DFT results

S2Sn in R-3m, no. 166, Sn-site Cr (site 1 of 2), 1 in 12 by r2SCAN (remark: doubtful: it includes the strain energy of another functional's geometry) → substitutional energy -0.08 eV
BaSF in C2/m, La substituting for Ba, 1 in 8 by PBEsol → substitutional energy -0.16 eV
Sr2Rh3Pt in R-3m, neutral Sr vacancy, 24-atom cell by r2SCAN → electronic density of states near the Fermi level (within about 0.4 eV) 1.006 states/eV per atom
CdMgSSe in P3m1, no. 156, S-site Sb (site 3 of 3), 1 in 9 by HSE06 → substitutional energy 3.49 eV
LiRuO3 in R-3c, (11-20) surface, 10.1 Å film by HSE06 → work function 5.72 eV
Mn2GeI6 in P-31m by r2SCAN+rVV10 (remark: not the ground state) → harmonic average of the effective mass of holes over crystal directions 1.305 mₑ, maximum site-projected spin moment 4.631 Bohr magnetons
TiSn2Se6 in C2/m by r2SCAN+D3(BJ) → volume 25.1 Å3/atom
F6NiSn2 in P-3, no. 147, 2D form, 2 layers by r2SCAN+rVV10 → net spin moment 0.22 μB per atom
Au2Cu, film, in (001) orientation,, about 11 Å thick by r2SCAN (remark: doubtful) → work function 4.99 eV
(010)-oriented Ni2P3V4 surface in Amm2, no. 38, 5.2 Å film by PBEsol → computed bandgap 0.00 eV
(001)-oriented Mn5Nb6Ru surface in Immm, no. 71, 6.5 Å film by HISS → computed bandgap 0.00 eV
Mo4Nb3W in P4/mmm, no. 123, Mo-site Ta (8-fold site), 6.25% Ta by r2SCAN → a-axis length 3.206 Å, c-axis length 12.85 Å, mean dopant-site bond length (CN = 8) 2.811 Å, ΔV/V (per-atom volumes) 0.503 %
CuMoO4 in C2/c, no. 15 by PBEsol → a-axis length 10.44 Å, c-axis length 4.670 Å, density 5.332 g/cc, average nearest-neighbor distance 1.835 Å, conventional unit-cell parameter β 114.1 deg, mean bond length at the Cu site for 4-fold coordination 1.927 Å
(100)-oriented Pt2PuSi2 surface in P4/nmm, no. 129, 4.2 Å film by PBEsol (remark: not the ground state) → surface formation energy 1.54 J m⁻²
CaOF in C2/m by HSE06 → a-axis length 6.430 Å, b-axis length 3.926 Å, c-axis length 6.331 Å
(010)-oriented Pb4SSe3 surface in C2/m, no. 12, 4.3 Å film by SCAN → computed minimum direct band gap 1.858 eV
HfP2Sc2 in P4/mbm, no. 127, P-site Cl, 1 in 16 by r2SCAN+D3(BJ) → substitutional energy 1.14 eV
O10SeSn2Te in C2, no. 5 by MACE-MPA-0 (machine-learned potential) → VRH shear modulus G 21.94 GPa, VRH Young's modulus 56.90 GPa, maximum zone-centre vibrational frequency of the computational cell 815.2 cm^-1, ΔE_mix vs. C2/c SnSeO5 and C2/c SnTeO5 5.349 meV per atom, VRH Poisson's ratio 0.297, longitudinal sound speed in the polycrystalline material 4.108 km/s
Mg4TiPt5 in P4/mmm by r2SCAN → electronic density of states near the Fermi level (within about 0.2 eV) 0.417 states/eV per atom
Ir4MnSi3Y2 in P-4m2, no. 115, neutral Y vacancy, 30-atom cell, from the pure elements by PET-OMat-S (machine-learned potential) (remark: not the ground state) → formation enthalpy 4.23 eV
(110)-oriented BaO2Zn surface in Pna2_1, no. 33, 9.6 Å film by MS0 (remark: doubtful: it includes the strain energy of another functional's geometry) → surface formation energy 0.67 J m⁻²
Cl4Cs3K in Cmmm, no. 65, neutral Cs vacancy (site 2 of 2), 32-atom cell by r2SCAN → cell spin magnetic moment 0.999 Bohr magnetons, maximum site-projected spin moment 0.134 Bohr magnetons
Sr3Co2O4Cl2 in I4/mmm by LDA (remark: doubtful: it includes the strain energy of another functional's geometry) → enthalpy of formation -2.37 eV/atom
KIrF6, (11-20) film, about 8 Å thick (on the ordered crystal's own axes), with Cl for the outermost F by HISS → net spin moment 0.25 μB per atom
GeMg2SiSr2 in P4mm, no. 99, neutral Mg on the Ge site, 24-atom cell by PBEsol → electronic density of states near the Fermi level (within about 0.4 eV) 0.299 states/eV per atom
AuBi2K5 in R-3m, no. 166, K-site Rb (next to 6 Bi and 8 K), 1 in 20 by PBEsol+D3(BJ) → computed energy of the lowest unoccupied state relative to the highest occupied state 0.192 eV
LiNbO3-type O3TiZn, Zn-site Mn, 12.5% Mn by r2SCAN → a-axis length 5.103 Å, c-axis length 13.76 Å, mean dopant-site bond length (CN = 6) 2.153 Å, ΔV/V (per-atom volumes) 0.492 %
Al2As7Ga4In in R3m, no. 160, neutral As vacancy (site 2 of 7), 42-atom cell, from the pure elements by PET-OMat-S+D3(BJ) (machine-learned potential) → formation enthalpy 3.61 eV
2H-MoSSe by SCAN → average electron effective mass 0.59 mₑ
(100)-oriented BaIn2IrPd surface in P4/nmm, no. 129, 9.3 Å film by r2SCAN → work function 3.59 eV
(11-20)-oriented Au2Pt surface in P-3m1, no. 164, 7.1 Å film by HSE06 (remark: doubtful: it includes the strain energy of another functional's geometry) → surface formation energy 1.31 J m⁻²
CuGe2MnY in I-4m2, no. 119, neutral Ge on the Mn site, 25-atom cell, from the pure elements by HSE06 (remark: doubtful: it includes the strain energy of another functional's geometry) → formation enthalpy 1.78 eV